DFT results

According to DFT (r2SCAN), a (130) slab of hafnium zirconium gallium nitride (Hf2ZrGaN) (space group No. 63) has a work function of 3.9 eV.

According to DFT (r2SCAN), a (02-21) slab of V-Mo compound V6Mo (space group No. 148) has a work function of 4.0 eV.

At the r2SCAN+rVV10 level, a (310) slab of hafnium silicide (Hf3Si2) (space group No. 127) shows a work function of 4.0 eV.

At the r2SCAN+rVV10 level, a (107) slab of Ba-Pb-Bi compound BaPb2Bi2 (space group No. 139) shows a work function of 3.6 eV.

At the DFT (r2SCAN) level, a (123) slab of Ca-Ag-In compound Ca3Ag6In5 (space group No. 71) shows a work function of 3.8 eV.

According to DFT (r2SCAN), the (10-11) surface of Ti5VFe4 (space group R-3m) has a work function of 3.6 eV.

At the DFT (r2SCAN) level, a (010) slab of Ca-Cu-Cd compound CaCuCd2 (space group No. 63) shows a work function of 2.9 eV.

According to DFT (r2SCAN), a (310) slab of niobium iron silicide (Nb4Fe4Si7) (space group No. 139) has a work function of 4.5 eV.

According to DFT (r2SCAN), a (0001) slab of titanium oxide (Ti6O) (space group No. 163) has a work function of 4.3 eV.

At the DFT (r2SCAN) level, a (221) slab of Ta-Al compound Ta3Al (space group No. 63) shows a work function of 4.6 eV.

According to r2SCAN+rVV10, a (11-20) slab of Rh-In compound Rh2In5 (space group No. 194) has a work function of 4.2 eV.

At the DFT (r2SCAN) level, a (110) slab of Cd-In compound Cd6In (space group No. 123) shows a work function of 3.9 eV.

At the DFT (r2SCAN) level, a (21-30) slab of hafnium zirconium nitride (Hf2ZrN) (space group No. 194) shows a work function of 3.3 eV.

According to DFT (r2SCAN), a (100) slab of niobium cobalt arsenide (NbCoAs) (space group No. 62) has a work function of 3.9 eV.

According to DFT (r2SCAN), a (331) slab of nickel manganese silicide (Ni2MnSi) (space group No. 225) has a work function of 4.3 eV.

At the r2SCAN+D4 level, Au1 Ge1 Te1(0001) surface (space group No. 164) shows a work function of 4.8 eV.

At the DFT (r2SCAN) level, a (211) slab of zirconium silicide (Zr3Si) (space group No. 86) shows a work function of 4.0 eV.

At the DFT (r2SCAN) level, a (105) slab of Y-Zr-Rh compound Y4ZrRh5 (space group No. 123) shows a work function of 3.7 eV.

At the DFT (r2SCAN) level, the (001) surface of FePd4 (space group I4/m) shows a work function of 4.7 eV.

At the DFT (r2SCAN) level, a (311) slab of Ti-Mo-Tc compound TiMoTc2 (space group No. 225) shows a work function of 3.8 eV.

At the DFT (r2SCAN) level, the (11-23) surface of Zr3O2 (space group R-3c) shows a work function of 3.4 eV.

According to DFT (r2SCAN), a (105) slab of Mn-Fe-Ga compound Mn4Fe2Ga3 (space group No. 139) has a work function of 4.2 eV.

According to DFT (r2SCAN), a (110) slab of Ti-Nb-Mo compound TiNb4Mo3 (space group No. 123) has a work function of 4.5 eV.

At the r2SCAN+rVV10 level, Sb8 Se3(01-15) surface (space group No. 166) shows a work function of 4.3 eV.